clean TiN(100) surface, reaction MoO2Br2 → MoO2Br* + Br* at a full inhibitor layer of acetylacetone (enol) (bound by Hacac → C5H7O2* + ½ H2; 3.4 per nm²), 1.78 nm² supercell by r2SCAN+rVV10 (remark: not checked against measurements) -> reaction energy (from the separated reactants to the adsorbed products) -0.82 eV